Calculated properties

At the GGA-PBE level, CoNiF₄ (space group Cmmm) (+3.6% biaxial strain parallel to (001), zero out-of-plane strain) shows a maximum site-projected spin moment of 2.536 μB and a mean in-plane stress (negative in compression) of 6.182 GPa.
At the DFT-LDA level, SnSiGe2 (space group R3m) (-1.2% uniaxial strain along [0001]) shows an electronic density of states near the Fermi level (within about 0.2 eV) of 0.067 states/eV per atom.